Calculated properties

With HSE12, we obtain for WNi8 (I4/mmm) a DOS near EF (about ±0.2 eV) of 0.420 states/eV per atom.

Calculations on ZrTa2Fe3 (P4/mmm) with MN15-L (remark: doubtful) yield a DOS near EF (about ±0.2 eV) of 0.806 states/eV per atom, an electron spin polarization in an energy window around EF of -31.40 % and a maximum atom-resolved spin moment of 2.353 Bohr magnetons.